DFT results

| crystal | symmetry | case | theory | remark | result |
|---|---|---|---|---|---|
| ScAuF$_{6}$ | R$\bar{3}$, No. 148 | - | rev-vdW-DF2+U+SOC | - | D(E) averaged from about 0.2 eV below to about 0.2 eV above E$_{F}$ 1.040 states/eV per atom |
| SrCaPtCu | F-43m | - | GGA-PBEsol | - | D(E) averaged from about 0.2 eV below to about 0.2 eV above E$_{F}$ 0.525 states/eV per atom; ⟨v$_{F}$⟩ 5.990 10⁵ m/s; VRH shear modulus G 22.60 GPa; modulus of elasticity (Hill average) 59.42 GPa; second-order elastic constant C$_{11}$ 81.36 GPa; second-order elastic constant C$_{12}$ 39.48 GPa |
| PtPdSe4 | C2/m | +1.5% biaxial strain in the (100) plane | HSE06+D3(BJ) | - | D(E) averaged from about 0.2 eV below to about 0.2 eV above E$_{F}$ 0.220 states/eV per atom; E(ε) − E(0) 5.280 meV per atom; mean in-plane stress σ$_{∥}$ (positive = tensile) 2.987 GPa |
| TaIr$_{5}$ | C2/m, No. 12 | lattice parameters set to TaPt$_{5}$ values | r2SCAN+rVV10 | - | D(E) averaged from about 0.2 eV below to about 0.2 eV above E$_{F}$ 0.862 states/eV per atom |
| Mo$_{2}$WB$_{2}$ | P4/mbm, No. 127 | - | HSE | - | D(E) averaged from about 0.2 eV below to about 0.2 eV above E$_{F}$ 0.398 states/eV per atom |
| In$_{3}$AlN$_{3}$Sb | R3m, No. 160 | - | r²SCAN | - | D(E) averaged from about 0.2 eV below to about 0.2 eV above E$_{F}$ 0.145 states/eV per atom |
| VTa$_{3}$Nb$_{2}$C$_{3}$ | P3m1, No. 156 | - | MS2 | doubtful | D(E) averaged from about 0.2 eV below to about 0.2 eV above E$_{F}$ 0.304 states/eV per atom |
| Zr$_{4}$TiIn | P4/mmm, No. 123 | - | HSE | - | D(E) averaged from about 0.2 eV below to about 0.2 eV above E$_{F}$ 0.874 states/eV per atom; VRH shear modulus G 47.95 GPa; modulus of elasticity (Hill average) 123.3 GPa; second-order elastic constant C$_{11}$ 169.1 GPa; second-order elastic constant C$_{12}$ 49.26 GPa; second-order elastic constant C$_{13}$ 66.96 GPa |
| Sr$_{3}$In$_{4}$ | Immm, No. 71 | - | vdW-DF3-opt2 | doubtful: it relaxed to a cell whose proportions differ from the given one's by over 8% | D(E) averaged from about 0.2 eV below to about 0.2 eV above E$_{F}$ 0.481 states/eV per atom |
| SnPtS$_{2}$Se$_{2}$ | P$\bar{3}$m1, No. 164 | (0001) in-plane biaxial strain of +2% | rev-vdW-DF2 | doubtful: it relaxed to a cell whose proportions differ from the given one's by over 8% | D(E) averaged from about 0.2 eV below to about 0.2 eV above E$_{F}$ 0.167 states/eV per atom; E(ε) − E(0) 7.010 meV per atom; mean in-plane stress σ$_{∥}$ (positive = tensile) 2.458 GPa |
| LaYSbO$_{2}$ | I4mm, No. 107 | - | SCAN | - | D(E) averaged from about 0.2 eV below to about 0.2 eV above E$_{F}$ 0.145 states/eV per atom |
| AuB | P4/nmm, No. 129 | lattice parameters set to IrB values | rSCAN | - | D(E) averaged from about 0.2 eV below to about 0.2 eV above E$_{F}$ 0.307 states/eV per atom |